compound; symmetry; functional; result
WMo; Cmmm; PBEsol+SOC; "density of states within about 0.2 eV of the Fermi level 0.531 states/eV per atom; mean Fermi velocity 7.460 10⁵ m/s"
YScInN3; Pmmm; PET-MAD-S 1.6+D3(BJ) (machine-learned potential); bulk modulus 184 GPa